First-principles data

According to HSE06//r2SCAN+rVV10, the removal of one surface atom as AlF3(g) on rearranged OH-terminated amorphous Al2O3 after adsorption of 3.6 HF/nm² (1.11 nm² cell) (remark: not checked against measurements; a rebuilt layer, which a real surface needn't reach; an upper bound; one patch of a glass that a learned potential made) has a lowest-energy removal cost among the sites examined, any ligands taken off the surface of 5.17 eV.
At the RPBE on r2SCAN geometries level, copper on the carbon site in TaC in Fm-3m (remark: not checked against measurements) shows a heat of solution of copper (references: bulk Cu, diamond-phase carbon) of 3.25 eV.
According to transition-state theory on r2SCAN+rVV10, tricarbonyl(trimethylenemethane)ruthenium adsorbed on TiN (100), bare (1.16 nm² cell, gas at 10 Pa) (remark: not checked against measurements) has a log10 of the equilibrium fractional coverage by the intact molecule at 250 °C, ignoring reactions of -1.0.
At the HSE06 on r2SCAN geometries level, an In atom (bonded to 5 O; 2.48 Å from the defect) at interstitial H (charge -1; as a hydroxyl; nearest metals Zn at 2.4 Å, Ga at 2.5 Å, In at 2.5 Å, In at 3.0 Å and Ga at 3.2 Å) in amorphous phase of In-Ga-Zn-O with 2:2:1 cation stoichiometry (remark: such values missed their lab check, which had only other elements; a learned potential made the glass; it may ionize in a larger cell; metals trap two of the electrons, and in HSE06 such forms are almost never as stable as charge +1) shows an indium-115 quadrupolar coupling C_Q of -172 MHz.
At the RPBE//rev-vdW-DF2 level, an adlayer of Cp on Al-terminated γ-TiAl(110) (1.37 nm² cell) (remark: not checked against measurements; the surface itself rearranges) shows an average formation energy per adsorbate at a coverage of 5.1 nm⁻², relative to gas-phase CH4 and H2 of 7.58 eV.
According to LDA, rock salt GaN with Zn on 4.17% of the cation sites and Ti on 4.17% of the cation sites (stress-free, one quasi-random Ga44Zn2Ti2N48 cell) (remark: the same calculation in r2SCAN+rVV10 missed its lab check) has a ΔE relative to wurtzite of 799.5 meV per formula unit.
According to ωB97M-V//ωB97X-D3(BJ), gaseous C4H7O2 (SMILES [CH]1COCCO1) (remark: not checked against measurements) has an AEA of 0.33 eV.
At the r2SCAN+rVV10//rev-vdW-DF2 level, the reaction CH3C(CH2)CC(CH2)CH3* → CH3C(CH)CC(CH2)CH3* + H* on Ru(10-11) (remark: not checked against measurements) shows a reaction energy with each species adsorbed separately of -0.66 eV.
According to RPBE + dilute-defect thermodynamics, Si_Mo–Mo_i defect pair in Mo3Si in Pm-3n (lowest such form found) (remark: not checked against measurements) has an apparent activation energy of defect formation at 300 °C in the perfectly stoichiometric compound of 5.88 eV, an E_f^eff (300 °C, 0.2 at.% excess Mo) of 7.16 eV and an E_f^eff (300 °C, 0.2 at.% excess Si) of 4.60 eV.
According to transition-state theory on ωB97M-V//r2SCAN+rVV10, the reaction SiMe3(NMe2) → SiMe3* + NMe2* (SiMe3(NMe2) = (dimethylamino)trimethylsilane) on OH-terminated amorphous Ta2O5 (4.7 OH nm⁻²) (1.27 nm² cell, gas at 10 Pa) (remark: r2SCAN+rVV10 missed its lab check on sticking probabilities; one patch of a glass that a learned potential made; the slab has a lower form; with estimated vibrations) has a log10 of the surface reaction rate constant relative to the adsorbed state, k in s⁻¹, T = 250 °C of 5.1.
At the PBEsol on r2SCAN+rVV10 geometries level, a free-standing (101) film of 2 cation layers cut from tetragonal (P42/nmc) HfO2 (indexed on a 3.6 × 3.6 × 5.2 Å cell, with 4 H2O taken up on each face per 45 Å² cell) (remark: not checked against measurements; it may have no barrier to the lower form; sensitive to the arrangement of H; only metastable) shows a magnitude of the vacuum-level step across the film of 0.00 eV.
At the LC-ωPBE-D3(BJ)/SMD//B3LYP-D4 level, the aqueous cleavage of the Si-N bond of Si(OH)3-NHSiH3 (a cluster model of silicon nitride) by HO2⁻ (keeping its O-O bond) (3 further explicit waters, etchant at 1 mol/L, associative path) (remark: this method missed its lab check; the change with temperature is unreliable; ωB97M-V's Si-N barriers are far below those from measured etch rates) shows a common logarithm of the transition-state theory (TST) rate per bond per second in 1 molar etchant at 80 °C of 4.9.
According to PBEsol (partly with r2SCAN force constants) + T-matrix and Boltzmann transport, ruthenium on the boron site in BN in F-43m (charge +1, no free-carrier scattering) (remark: the same calculation in r2SCAN missed its lab check on dopants that give free carriers; the defect's scattering is probably a little low; from a small supercell, whose images affect the defect strongly) has a phononic thermal conductivity at room temperature with 1 × 10¹⁷ defects per cubic centimeter of 862 W/m-K, a phonon heat conductivity for 1 × 10¹⁸ defects per cubic centimetre at room temperature of 828 W/m-K, a κ_L at room temperature with 1 × 10¹⁹ defects/cm³ of 699 W/m-K, a 300 K lattice thermal conductivity at a defect density of 1E20 cm-3 of 354 W/m-K and a 300 K lattice thermal conductivity at a defect density of 1E21 cm-3 of 90.9 W/m-K.
According to B2GP-PLYP-D3(BJ)//ωB97X-D3(BJ), the gas-phase dissociative ionization e⁻ + BMe(AsH3) → BMe⁺ + AsH3 + 2 e⁻ (remark: not checked against measurements; a ground state's spin is unsure) has a thermodynamic threshold energy at 0 K of 8.68 eV.
According to LAK on r2SCAN geometries, an In atom (neighbours O at 2.04, 2.06 and 2.12 Å; H at 2.29 Å; nearest metal In at 3.23 Å; 2.07 Å from the defect) with the most spin in its sphere at an O vacancy holding one H (charge 0; as H on metal; the missing O was bonded to 4 In; nearest metals In at 2.1 Å, In at 2.1 Å, In at 2.6 Å, In at 2.6 Å and In at 2.9 Å) in amorphous phase of In-Ga-Zn-O with 3:1:1 cation stoichiometry (remark: not checked against measurements; a learned potential made the glass; it may ionize in a larger cell; the isotropic part lacks core polarization; this form is never the stable one in HSE06) has an a_iso(¹¹⁵In) of 4629 MHz, a smallest-magnitude eigenvalue of the In-115 hyperfine matrix of 4525 MHz, an intermediate-magnitude principal value of the ¹¹⁵In hyperfine tensor of 4528 MHz and a ¹¹⁵In hyperfine coupling tensor principal component (largest in magnitude) of 4834 MHz.
According to ωB97M-V//r2SCAN+rVV10, the ligand transfer F* + AlCl(CH3)2 → Cl* + AlF(CH3)2, which hands Cl to a top Ga atom (originally bonded to 5 F) on GaF3(01-12) at its fivefold site (2.01 nm² cell) (remark: not checked against measurements) has an adsorption energy E_ads prior to reaction, with negative values for exothermic adsorption of -2.27 eV.
According to HSE06 (partly with r2SCAN force constants) + T-matrix and Boltzmann transport, zirconium on the gallium site in monoclinic Ga2O3 (octahedral Ga site, charge +1, no free-carrier scattering, averaged over directions) (remark: the same calculation in r2SCAN missed its lab check on dopants that give free carriers; the defect's scattering is probably a little low) has a phononic thermal conductivity at room temperature with 1 × 10¹⁷ defects per cubic centimeter of 16.2 W/m-K, a phonon heat conductivity for 1 × 10¹⁸ defects per cubic centimetre at room temperature of 16.2 W/m-K, a κ_L at room temperature with 1 × 10¹⁹ defects/cm³ of 16.0 W/m-K, a 300 K lattice thermal conductivity at a defect density of 1E20 cm-3 of 14.5 W/m-K and a 300 K lattice thermal conductivity at a defect density of 1E21 cm-3 of 9.89 W/m-K.
According to B3LYP-D4/C-PCM, the third transition state (TS3) in the mechanism by which HF breaks the Si–O bond of Si(OSiH3)(OH)2-OSiH3 (a cluster representing SiO2) in water (3 further explicit waters, etchant at 1 mol/L, associative path; at this point: Si-O breaks) has a Si–O distance to the leaving group of 2.275 Å and a magnitude of the unstable-mode frequency of 146 cm-1.
At the DD-PBE0 level, interstitial O2 in an amorphous In–Ga–Zn oxide with atomic ratio In:Ga:Zn = 1:3:2 (at a site beside a void where it rests at charge 0 as a triplet O2 molecule, with O bonded to no metal, and O bonded to no metal) (remark: a learned potential made the glass; not checked against measurements, and a related check on crystals missed; one site in one model) shows a transition level ε(0/-2) measured down from the CBM of 0.96 eV, a transition level ε(0/-1) measured down from the CBM of 0.97 eV and a transition level ε(-1/-2) measured down from the CBM of 0.95 eV.
According to PBEsol, the band of the antisymmetric deformation of CH3 bonded to C (2 modes per cell) at the reacting site after the step Si-H* + Hf(NEtMe)4 → Si-NEtMe* + HfH(NEtMe)3 on Si(100)-(2×1), with one H on each dimer atom (1.2 nm² cell) (remark: not checked against measurements; the product may have lower forms; rough, from few k-points) has a per-cell infrared absorption intensity summed over x and y in the surface plane of 1.3 km/mol.
At the PBEsol on r2SCAN+rVV10 geometries level, Nd/F co-substituted rutile TiO2 (1 Ti-site Nd and 1 O-site F per 8 f.u.) (lowest arrangement found, stress-free, space group P1, the ideal rutile cell's axes a ≤ b) (remark: not checked against measurements; the rutile cell is partly reconstructed) shows a mean Z*_aa(O) of -2.63 e, an average Z*_bb(O) of -2.62 e, a mean oxygen Born dynamical charge along c of -3.12 e, a mean Z*_aa(F) of -1.37 e, an average Z*_bb(F) of -1.27 e and a mean fluorine Born dynamical charge along c of -2.18 e.
At the rev-vdW-DF2 level, cleavage of chlorine from surface-bound Al(C2H5)Cl, with Al(C2H5) and Cl both staying adsorbed, on θ-CuAl2(001) terminated by aluminum (remark: this method puts whole depositions too far uphill) shows a reaction energy with each species adsorbed separately of 0.23 eV.
According to HISS, interstitial H in amorphous Ga-Zn oxide (Ga:Zn = 1:1) (mean over samples, Fermi level at the conduction band minimum, against ½H2) (remark: a learned potential made the glass; the activation energy is too high, to judge by measurements) has a formation energy of the most stable site plus percolation barrier for migration, charge +1 of 1.30 eV.
At the HSE06 on r2SCAN geometries level, an In atom (neighbours O at 2.04, 2.11, 2.16 and 2.24 Å; H at 1.78 Å; nearest metal In at 3.09 Å; 1.78 Å from the defect) at interstitial H (charge -1; as H on metal; nearest metals In at 1.8 Å, Ga at 1.9 Å, Ga at 2.5 Å, Ga at 2.8 Å and In at 3.8 Å) in amorphous InGaZnO4 quenched at 3 K/ps (remark: such values missed their lab check, which had only other elements; a learned potential made the glass; usually not the lowest form at this charge; includes a lasting rearrangement of the glass) shows an indium-115 quadrupolar coupling C_Q of 219 MHz and a η_Q of 0.53.
At the ωB97M-V/SMD//B3LYP-D4 level, Si-H bond cleavage in Si(SiH3)2(OH)-H (Si cluster model) by aqueous F⁻ (3 further explicit waters, etchant at 1 mol/L, associative path) (remark: this method missed its lab check) shows a Gibbs free energy of association of the separated reactants into the reactant complex at 25 °C of 22.0 kJ/mol, a Gibbs free energy of the first transition state (Si-F bond formation) relative to the separated reactants at 25 °C of 42.4 kJ/mol, a Gibbs free energy change for forming the intermediate adduct from the separated reactants at 25 °C of 31.1 kJ/mol, a G_rel of TS2 (Si-H scission, 2 H transfers, T = 25 °C, isolated reactants as zero) of 83.9 kJ/mol and a G(product complex) − G(separated reactants) at 25 °C of -38.3 kJ/mol.
According to rev-vdW-DF2, the band of the bend of NH bonded to three Al (the lower in wavenumber of 2 such; one mode per cell) at the reacting site after the step N-H* + MoO2Cl2 → N-MoO2Cl* + HCl on saturated AlN(10-10) with one Al–NH2 bond per topmost Al and one N–H bond per topmost N (0.9 nm² cell) (remark: not checked against measurements; the product may have lower forms) has an absolute IR intensity A per cell (E-field perpendicular to the surface) of 20 km/mol.
According to DD-PBE0, interstitial O in amorphous In-Zn oxide (In:Zn = 2:1) (at a site where it rests at charge 0 as a peroxide ion, with O bonded to In at 2.22 Å, In at 2.25 Å, and O bonded to In at 2.22 Å, In at 2.31 Å, Zn at 2.40 Å) (remark: a learned potential made the glass; not checked against measurements, and a related check on crystals missed; a single hole may be bound too weakly; one site in one model) has a transition level ε(0/-1) measured down from the CBM of 0.45 eV, a transition level ε(-1/-2) measured down from the CBM of 1.27 eV, a transition level ε(0/-1) measured from the VBM of 2.18 eV and a transition level ε(-1/-2) measured from the VBM of 1.36 eV.
At the optB86b-vdW on r2SCAN geometries level, migration of the aluminum interstitial in NiSi in Pnma (axes b < a < c) (remark: not checked against measurements) shows a migration energy along [010] of 1.50 eV, an E_m in the (100) plane of 1.74 eV, an activation energy for migration in three dimensions of 1.92 eV, an E_sol of Al at the highest saddle point (μ_Al = E_bulk) of 3.64 eV, an energy cost of the true interstitial over the most stable form, where it replaces a host atom on its site of 0.78 eV and a migration barrier for purely interstitial diffusion, without occupying a host lattice site of 0.95 eV.
At the transition-state theory on r2SCAN-D4//PBE0-D3(BJ) level, the gas-phase reaction Pb(NEtMe)4 → Pb(NHMe)(NEtMe)3 + C2H4 (remark: not checked against measurements) shows a log10 of the high-pressure-limit unimolecular rate constant k∞ in s⁻¹ at 200 °C of -10.0, a log10 of the high-pressure-limit unimolecular rate constant k∞ in s⁻¹ at 300 °C of -5.9 and a log10 of the high-pressure-limit unimolecular rate constant k∞ in s⁻¹ at 400 °C of -3.0.
At the r2SCAN+rVV10 level, polar orthorhombic HfO2 (space group Pca2_1) with 6.25% of the cations replaced by Lu and 6.25% by Nb (stress-free, one quasi-random Hf28Lu2Nb2O64 cell, uniform polarization reversal with oxygen crossing the cation planes, through Pbcm) shows a volume per cation site (TS) of 32.39 Å^3 and a calculated electronic band gap (at the transition state) of 3.69 eV.
At the RPBE//rev-vdW-DF2 level, the reaction Ni(tmeda)* → Ni(CH3N(CH3)CH2CHN(CH3)CH3)* + H* on Ni(111) (tmeda: tetramethylethylenediamine) (remark: this method puts whole depositions too far uphill) shows a reaction energy with each species adsorbed separately of 0.51 eV.
At the ωB97M-V//ωB97X-D3(BJ) level, the gas-phase DEA reaction SnH2Cl2 + e⁻ → SnH2Cl⁻ + Cl (remark: not checked against measurements) shows a thermodynamic threshold energy at 0 K of 1.35 eV.